Simulation summary

Compound  Symmetry  System  Theory  Remark  Result
1T-SnSe2  P-3m1  Cu substituting for Sn, 1 in 9  DD-PBE0  doubtful  calculated HOMO-LUMO energy gap ΔE_HL 0.180 eV
In2Ga6As5Sb3  P3m1  -  r2SCAN+D3(BJ)-ATM  -  calculated HOMO-LUMO energy gap ΔE_HL 0.000 eV
BeHg2Te3  P3m1  neutral V_Hg defect (site 1 of 4), 36-atom supercell  HSE06  -  calculated HOMO-LUMO energy gap ΔE_HL 0.000 eV; maximum local spin moment 0.039 Bohr magnetons
CaOBr  -  Te_Br defect in a sheet, 1/8 substitution  r2SCAN  -  calculated HOMO-LUMO energy gap ΔE_HL 0.232 eV
Na3HS2O8  P21/c  N_O defect (site 2 of 8), 1/32 substitution  DD-RSH-CAM  -  calculated HOMO-LUMO energy gap ΔE_HL 7.485 eV; net spin magnetization integrated over the cell 1 Bohr magnetons; maximum local spin moment 0.639 Bohr magnetons
H2FePO5  C2/c  N_O defect (next to 2 H), 10% N-doped  evGW@r2SCAN  not the ground state  calculated HOMO-LUMO energy gap ΔE_HL 2.048 eV
α-Sb2Te3  -  Cu_Sb defect, 25% Cu-doped  HSE06  -  calculated HOMO-LUMO energy gap ΔE_HL 0.000 eV
Y2Sc5AlN8  C2/m  P_N defect (next to 4 Sc and 2 Y), 1/16 substitution  PBEsol  -  calculated HOMO-LUMO energy gap ΔE_HL 0.000 eV
K2CdSn  Cmcm  neutral Cd_i defect, 32-atom supercell  r2SCAN  -  calculated HOMO-LUMO energy gap ΔE_HL 0.180 eV
BaRuCoO5  C2/c  neutral V_O defect (site 1 of 3), 32-atom supercell  GAM  doubtful: the moment doesn't fit the electron count, so bands are partly filled on this k-mesh  calculated HOMO-LUMO energy gap ΔE_HL 0.000 eV
CaSb  R3m  P substituting for Sb (site 2 of 2), 1 in 16  HISS+SOC  -  calculated HOMO-LUMO energy gap ΔE_HL 0.000 eV
In3N2P  P1  Si substituting for N (site 2 of 4), 1 in 16  LDA  -  calculated HOMO-LUMO energy gap ΔE_HL 0.000 eV